First-principles data

When LaBi2O4At in P4/mmm is calculated with DFT-HSE06, the calculated electronic band gap is 1.1 eV. When Tl3Pb2NpS6 in C2/m is calculated with DFT-HSE06, the calculated electronic band gap is 1.3 eV.